Computed values

DFT-LDA gives Cd-doped layered hexagonal ZnO (25% of cation sites, layers held flat) (-3% biaxial strain relative to the wurtzite phase's (0001) plane, one Zn₃₆Cd₁₂O₄₈ SQS cell) (remark: not checked against measurements) a ΔE relative to the wurtzite film of 343.0 meV per formula unit.
GGA-PBEsol predicts that one W adatom on 0.25 ML O/Ru(0001) (remark: not checked against measurements; the adatom is metastable, as it's lower once it enters or rearranges the surface; it may sink or react before it hops; the added element's arrangement is assumed) has a lowest-barrier direction's hop activation energy of 1.336 eV.
r²SCAN predicts that B at a vacancy trap on the Zr sublattice of ZrSi₂ (#63) (B surrounded by 3 Si and 1 Zr, with matrix Si pushed off the lattice sites) has a minimum B-Si distance of 2.07 Å, a minimum B-Zr distance of 2.69 Å, a d(B–V_Si) with the vacancy at the nearest ideal Si site of 0.31 Å and a separation between the boron atom and the closest vacant zirconium lattice site of 2.9 Å.
r²SCAN gives 90° Shockley partial dislocation with an Cl interstitial in Si (#227) (Burgers vector 1/6⟨112⟩, line along ⟨110⟩, glide plane (111), core structure: glide set, with the single-period reconstruction, one defect per 15.4 Å of line) a d_NN(Cl), bulk, q = +1 of 2.14 Å and a q_Löwdin(Cl), bulk, defect charge +1 of 0.00 e.
PBEsol ΔSCF on r2SCAN+rVV10 geometries predicts that a C atom (in C2H5S; bonded to 2 H, C and S) of reacted EtSH (split into C2H5S (on Al) and H (on O)) on hydroxylated α-Al₂O₃(1-102) surface with 4.1 terminal and 4.1 bridging OH groups per nm² (adsorbate coverage of 0.82 per nm²) (remark: not checked against measurements; other products may be lower) has a ΔBE(C 1s) relative to C bonded to 2 H, C and S in gaseous C2H5SH of -1.60 eV.
r2SCAN on HSE06 geometries gives a pair made of a substitutional Mg impurity at the Al site and a substitutional Ca impurity at the Al site in w-AlN (charge -1, spin 1/2, about Cs symmetry, nucleus: N with 4 Al at 1.86 to 1.91 Å, 2.8 Å from the atom with the most spin, mean of 2 alike) a ¹⁴N nuclear quadrupole coupling constant of 0.12 MHz and a net unpaired spin inside the atomic Voronoi polyhedron of 0.051 electrons.
r2SCAN+rVV10 gives the band of the antisymmetric Si-N stretch of NH bonded to two Si (2 modes per cell) at the reacting site after the step N-H* + HfI4 → N-HfI3* + HI on β-Si3N4(0001) with 6.0 NH2 and 6.0 NH per nm² (1.5 nm² cell) (remark: such values missed their lab check in r2SCAN+rVV10; the product may have lower forms) a minimum harmonic wavenumber among the band's modes of 934 cm⁻¹, a max. harmonic freq. in the band of 965 cm⁻¹, a harmonic vibrational frequency for an electric field normal to the surface of 944 cm⁻¹ and a harmonic wavenumber ν̃ probed by an in-plane electric field of 954 cm⁻¹.
GGA-PBEsol gives the open step along [11-2] on the (111) surface of Ni (Fm-3m) (unreconstructed, one layer high, from the vicinal (465) surface with terraces 12.2 Å wide, for the Ni atom with 6 neighbours within 2.94 Å) an outward displacement from the bulk position normal to the vicinal surface of -0.12 Å, a mean bond strain with respect to the bulk crystal of -2.7 %, an ε_d − E_F (occupied states only) of -1.62 eV and an on-site magnetic moment m of 0.77 Bohr magnetons.
r2SCAN molecular dynamics gives the S primary knock-on atom (PKA) in WS₂ (2H, 3-fold W-coordinated PKA, 150 atoms, T = 0 K, r2SCAN+rVV10 lattice constants, PKA direction [-0.11 -0.89 1 -0.55] at 104° to a bond, impact parameter 1.1 Å on the S atom 4.7 Å ahead, one run, E_PKA = 15.7 eV) a ΔE_pot at 442.03 fs (relative to the pristine crystal) of 10.47 eV.
r2SCAN+rVV10 predicts that Sb₂Te₃ (#166) (tetradymite structure, uniaxial tension along [10-10], other stresses relaxed) (remark: past the first instability in r2SCAN+rVV10) has a length of the most stretched Sb–Te bond at 7.5% tensile strain of 3.095 Å, a length of the most stretched Sb–Te bond at 10% tensile strain of 3.138 Å, a length of the most stretched Sb–Te bond at 11.2% tensile strain of 3.170 Å, a length of the most stretched Sb–Te bond at 12.5% tensile strain of 3.198 Å, a length of the most stretched Sb–Te bond at 15% tensile strain of 3.252 Å and a length of the most stretched Sb–Te bond at 17.5% tensile strain of 3.304 Å.
r²SCAN predicts that an O atom (bonded to 3 In and 1 Ga; 2.96 Å from the defect) at an O vacancy (charge 0; the missing O was bonded to 2 In and 1 Ga; nearest metals In at 1.3 Å, In at 1.9 Å, Ga at 2.6 Å, Zn at 3.1 Å and In at 3.9 Å) in amorphous oxide with a metal composition of In:Ga:Zn = 4:1:1 (remark: not checked against measurements; a learned potential made the glass; with the core hole its sign may differ) has an initial-state contribution to the O 1s binding energy shift from the average over O atoms in the defect-free film of 0.08 eV and an initial-state O 1s core-level binding energy shift relative to the same atom in the defect-free structure of 0.21 eV.
RPBE gives an isolated Zr adatom on Pt(100) (remark: the same calculation in r2SCAN+rVV10 missed its lab check on barriers) a lowest-barrier direction's hop activation energy of 1.354 eV and an energy barrier for the exchange mechanism with a surface atom of 0.465 eV.